DFT results

P2 Pt1 Rb2 (space group Cmcm); HSE06 (remark: doubtful: it includes the strain energy of another functional's geometry); formation energy: -0.6 eV per atom
Ag2HfP2 (space group P-3m1); r2SCAN; formation energy: -0.5 eV per atom
Fe2CoPd3 (space group P2/m); r2SCAN+rVV10; formation energy: -0.1 eV per atom
Ba1 Ga1 Si1 Sr1 Zn2 (space group P3m1); PBEsol; formation energy: -0.4 eV per atom
Sr2Ca2Zn2P2BiSb (space group Cm); r2SCAN+SOC; formation energy: -1.0 eV per atom
Au1 Hf1 Ti1 (space group P-3m1); HSE06; formation energy: -0.1 eV per atom
Nb2 Se5 (space group C2/c); LDA (remark: doubtful: it includes the strain energy of another functional's geometry); formation energy: -0.5 eV per atom
Cd1 Hg1 S1 Te1 (space group Cm); r2SCAN; formation energy: -0.4 eV per atom
MgW2Si2 (space group P4/mbm); PET-OMat-S (machine-learned potential); formation energy: 0.0 eV per atom
B3 C2 Ga1 Rh4 Y2 (space group Amm2); r2SCAN; formation energy: -0.6 eV per atom
MnIn4 (space group Im-3m); LDA (remark: doubtful: it includes the strain energy of another functional's geometry); formation energy: 0.1 eV per atom
C2 Hf1 W2 (space group R-3m); r2SCAN-L (remark: doubtful: it includes the strain energy of another functional's geometry); formation energy: -0.4 eV per atom
half-Heusler ZrPdSn; PET-OMAD-S (machine-learned potential); formation energy: -0.8 eV per atom
Br1 Co1 F1 (space group P2_1/m); r2SCAN (remark: doubtful: it includes the strain energy of another functional's geometry); formation energy: -1.4 eV per atom
NbRuSb half-Heusler; LDA; formation energy: -0.4 eV per atom
Hf1 Nb3 Se6 (space group R-3); PBEsol; formation energy: -0.9 eV per atom